When the monoanion [Zn(C$_{10}$H$_{13}$N$_2$O$_8$)]⁻ in water solution (distorted octahedral, singlet, ligand bound by 2 amine N and 4 carboxyl O, protonated at carboxyl O; ligand, in any protonation state: ethylenediaminetetraacetate) is calculated with B3LYP-D4/C-PCM with no outer waters, the oxygen–hydrogen bond length for the most positive hydrogen is 0.977 Å, the zero-point energy (ZPE) is 655.2 kJ mol⁻¹ and the coordination number of Zn is 6.
When the surface reaction SiHCl$_3$* → SiHCl$_2$* + Cl* on silicon-terminated CoSi$_2$(111) precovered with 0.7 iPr-dad/nm² (1.49 nm² cell, iPr-dad: 1,4-diisopropyl-1,4-diazabutadiene) is calculated with RPBE//rev-vdW-DF2 (remark: not checked against measurements), the ΔE$_{rxn}$ (species adsorbed separately) is -0.55 eV.
We ran r2SCAN molecular dynamics on one impact of a neutral 25 eV Ar atom on AlN(0001):NH$_2$(0.75 ML)+NH$_3$(0.25 ML) on top Al atoms (incident along the normal, on a line that passes 0.88 Å from H 0.5 Å above the top and 0.77 Å from H 0.3 Å above the top, slab at 0 K) (remark: one trajectory, not a mean) and found that its largest depth attained by Ar along the inward normal from the uppermost host atom (negative above it) is -0.75 Å, its projectile–Al distance of closest approach is 3.11 Å, its projectile–H distance of closest approach is 1.65 Å and its projectile–N distance of closest approach is 1.73 Å.
When Si migration by the interstitial mechanism in zinc-blende ZnS (space group F-43m) (path: the lowest for long-range travel, charge 0) is calculated with HSE06 (remark: a rival form or path lies close; not checked against measurements), the volume of migration, defined as +∂E$_m$/∂p is -2.4 Å³, the biaxial strain sensitivity of the activation energy for migration, (001) plane, tension positive, signed minimum over orientations is -1 meV/%, the maximum ∂E$_m$/∂ε$_{biax}$ over orientations, (001) plane, tensile strain positive is 30 meV/%, the min. dE_m/dε over orientations (uniaxial stress ∥ [110], tensile ε > 0) is -32 meV/% and the maximum strain derivative of the migration barrier over orientations, uniaxial stress along [110] (tensile strain positive) is 62 meV/%.
When Zn replacing Ga next to the F interstitial in wurtzite GaN (charge -1, spin 1/2, about Cs symmetry, nucleus: Ga with 4 N at 1.94 to 1.96 Å, 1.94 Å from the atom with the most spin, mean of 2 alike) is calculated with HSE06 (remark: the isotropic part lacks core polarization), the ⁶⁹Ga isotropic hyperfine coupling is -77.6 MHz and the ⁶⁹Ga anisotropic hyperfine parameter b (A∥ = a + 2b) is -1.90 MHz.
When vacancy-assisted Ir migration in MoP (space group P-6m2, No. 187) (on Mo's site, paired with a vacancy of Mo) is calculated with optB86b-vdW on r2SCAN geometries (remark: not checked against measurements; a structure wasn't relaxed in its final electronic state; a saddle isn't fully relaxed; an upper bound; activation energies built on it missed their lab check), the in-plane migration barrier, (001) plane is 3.90 eV, the E$_m$ (3D), upper bound is 5.52 eV and the E$_{saddle}$,max (solute hops) − E$_{min}$ (solute–vacancy pair) is 1.60 eV.
When H at an interstitial site in amorphous In-W oxide (In:W = 14:1 at. ratio) (156-atom sample no. 6) is calculated with HISS + transition-state theory with r2SCAN prefactors (remark: a learned potential made the glass; the activation energy is too high, to judge by measurements on In-Ga-Zn oxides), the log₁₀(D / cm² s⁻¹) in charge state +1 at 100 °C is -22.2, the log₁₀(D / cm² s⁻¹) in charge state +1 at 200 °C is -17.8, the log₁₀(D / cm² s⁻¹) in charge state +1 at 300 °C is -14.9 and the log₁₀(D / cm² s⁻¹) in charge state +1 at 400 °C is -12.8.
We ran PBEsol ΔSCF on r2SCAN+rVV10 geometries on a surface Zr atom (bonded to 6 O; 1.2 Å below the adsorbate-free surface's top heavy atom) beside the adsorbed product of the step O-H* + (O)2Zr(C5H5)(NMe2)* → (O)3Zr(C5H5)* + HNMe2 (earlier: ZrCp(NMe2)3 binds at O-H and loses NMe2 as HNMe2, then the grafted group loses NMe2 as HNMe2 to another O-H) on hydroxylated monoclinic ZrO2(-111), with 4.5 bridging OH per nm² (coverage 0.75 per nm²) (remark: its lab check passed, but had no case like this; its calibration, in a metal, may not carry over; the product may have lower forms; less sure for a transition metal in a compound) and found that its Zr 3d5/2 core ionization energy (relative to the vacuum level of the surface with no adsorbate, calibrated using one experimental peak) is 186.30 eV.